Computed values

According to BEEF-vdW, Ba5CaMg4 in P4/mmm has an electronic density of states near the Fermi level (within about 0.2 eV) of 1.093 states/eV per atom.